LiAgNb2O6 in R3, rhombohedral by DFT-PBEsol => formation energy per atom -2.24 eV/atom
Ga5AlN5As in P3m1 by DFT (LDA) => formation energy per atom -0.72 eV/atom
Ir3CuAl4 in P4/mmm by r²SCAN+SOC => formation energy per atom -0.81 eV/atom
HfMnAu4 in C2/m, monoclinic by SevenNet-l3i5 (machine-learned potential) => formation energy per atom -0.38 eV/atom